Formula	Space group	Method	Result	expt.
L12 PtNi3	-	GGA-PBE	volumetric mass density 12.62 g/cm^3; mean distance to the closest neighbouring atom 2.584 angstrom; cell parameter a 3.655 angstrom; mean Ni–neighbor distance (12 nearest neighbors) 2.584 angstrom; mean Pt–neighbor distance (12 nearest neighbors) 2.584 angstrom	a = 3.65 Å (L1_2)
Al4B4N4As3P	P-6m2	PBE+D3(BJ)	volumetric mass density 3.259 g/cm^3; mean distance to the closest neighbouring atom 1.852 angstrom; cell parameter a 6.461 angstrom; cell parameter along the c axis 6.525 angstrom; mean As–neighbor distance (3 nearest neighbors) 1.886 angstrom; mean P–neighbor distance (3 nearest neighbors) 1.805 angstrom	-